DFT results

Formula  Symmetry  Case  Method  Result
rutile WO2  P42/mnm  at 3 GPa  OFR2  density of states within about 0.2 eV of the Fermi level 0.292 states/eV per atom
Zr4FeCo  No. 97  -  DFT (r2SCAN)  density of states within about 0.2 eV of the Fermi level 0.823 states/eV per atom
Ag2InBi3  No. 38  +1.5% biaxial strain in the (001) plane  MGGAC  density of states within about 0.2 eV of the Fermi level 0.405 states/eV per atom
HfH2Te2  No. 12  -  DFT (LDA)  density of states within about 0.2 eV of the Fermi level 0.170 states/eV per atom
NiLiAs  F-43m  -  AM05  density of states within about 0.2 eV of the Fermi level 0.566 states/eV per atom; mean Fermi velocity 6.526 10⁵ m/s
HfZrTaS6  No. 156  -  v2-sregTM  density of states within about 0.2 eV of the Fermi level 0.298 states/eV per atom
WCo3Si5  I-4m2  -  PBEsol+SOC  density of states within about 0.2 eV of the Fermi level 0.281 states/eV per atom
Ta3W5  R32  -  DFT (LDA)  density of states within about 0.2 eV of the Fermi level 0.758 states/eV per atom
Ti2Nb5  C2/m  -  DFT (PBEsol)  density of states within about 0.2 eV of the Fermi level 1.524 states/eV per atom
Ti2TaC  No. 194  -  HSE03  density of states within about 0.2 eV of the Fermi level 0.719 states/eV per atom
Nb5Ru  P4/mmm  +2% biaxial strain in the (001) plane, other dimensions held  DFT (r2SCAN)  density of states within about 0.2 eV of the Fermi level 0.785 states/eV per atom; energy relative to the unstrained cell 18.26 meV/atom; mean in-plane stress, positive in tension 8.616 GPa
Zn3CdBi  No. 11  -  BEEF-vdW  density of states within about 0.2 eV of the Fermi level 0.379 states/eV per atom
TaNbV2O6  No. 146  no spin  DFT (r2SCAN)  density of states within about 0.2 eV of the Fermi level 0.892 states/eV per atom; energy relative to the ferromagnetic start 874.5 meV per V atom
Co7Au  Fm-3m  on the lattice of Co7Cu  DFT (r2SCAN)  density of states within about 0.2 eV of the Fermi level 1.031 states/eV per atom; spin polarisation near the Fermi level -74.92 %; shear modulus (Hill average) 69.74 GPa; Young's modulus (Hill average) 193.3 GPa; elastic constant C44 171.5 GPa; largest spin moment on one atom 1.860 μB
CoCu3  Cmmm  on the lattice of CoPt3  DFT (r2SCAN)  density of states within about 0.2 eV of the Fermi level 0.424 states/eV per atom; mean Fermi velocity 6.210 10⁵ m/s; spin polarisation near the Fermi level -23.26 %; largest spin moment on one atom 2.046 μB; orbital moment of the most magnetic element 0.092 μB
YHfPt2  No. 123  -  hybrid DFT (HSE06)  density of states within about 0.2 eV of the Fermi level 0.480 states/eV per atom; mean Fermi velocity 6.392 10⁵ m/s